{"formula": "Cu", "sg": "Fm-3m, no. 225", "case": "Ru_Cu + C_i defect complex, supercell with 108 lattice sites", "xc": "RPBE on rescaled r2SCAN geometries", "remark": "not checked against measurements; only an order of magnitude, with no vibrational entropy", "log10 of the equilibrium pairing constant (the pairs' concentration over the product of the lone atoms', all per host atom, in dilute solution at 100 °C)": 15.1, "log10 of the equilibrium pairing constant (the pairs' concentration over the product of the lone atoms', all per host atom, in dilute solution at 400 °C)": 8.7}
{"formula": "a single Ag adatom on one layer of pseudomorphic Ag on Pt(111)", "xc": "transition-state theory on r2SCAN+rVV10 with PBEsol's prefactor", "remark": "not checked against measurements; the slab's magnetism may be an artefact; the added element's arrangement is assumed; only a scale, as the barrier is under 3 kT", "rate per path of hopping in the easiest direction (25 °C) [s⁻¹]": 1.5e+11, "rate per path of hopping in the easiest direction (100 °C) [s⁻¹]": 2.4e+11, "rate per path of hopping in the easiest direction (250 °C) [s⁻¹]": 3.9e+11, "rate per path of hopping in the easiest direction (400 °C) [s⁻¹]": 5.1e+11}
{"formula": "amorphous indium gallium zinc oxide with an atomic ratio of In:Ga:Zn = 2:2:1", "case": "In atom (bonded to 5 O; 3.66 Å from the defect) at interstitial H (charge -1; as H on metal; nearest metals In at 1.9 Å, In at 1.9 Å, Zn at 3.0 Å, Ga at 3.3 Å and In at 3.4 Å)", "xc": "r²SCAN", "remark": "not checked against measurements; a learned potential made the glass; usually not the lowest form at this charge; without the cell's charged background, about 0.2 eV higher per unit of positive charge; with the core hole its sign may differ", "initial-state In 1s binding-energy shift (relative to its element's mean in the defect-free film) [eV]": -0.06, "initial-state In 1s binding-energy shift (relative to the same atom without the defect) [eV]": 0.05}
{"formula": "Si-I", "case": "chromium substitutional, net magnetization 2 μB (q = 0), 3 μB (q = -1)", "xc": "r²SCAN", "remark": "may be a broken-symmetry spin state; one charge would lose its carrier to a band; the carrier changes its orbital on the way; such barriers missed their lab check, and real ones can be far lower", "classical capture barrier from the configuration-coordinate curves (electron capture at charge 0) [eV]": 0.03, "Marcus capture barrier (electron capture at charge 0) [eV]": 0.03, "Marcus capture barrier (hole capture at charge -1) [eV]": 0.96}